orthorhombic YCrO$_3$ by DFT-r2SCAN → bulk modulus 208 GPa; vs lab value: bulk modulus = 208 GPa (GdFeO3-type perovskite, isothermal, from high-pressure compression)
ThSi (Pnma) by DFT-r2SCAN → bulk modulus 99 GPa